Calculated properties

LaBi2F11 (Ibam) by r2SCAN meta-GGA → electronic density of states at the Fermi level N(EF) 0.079 per eV per atom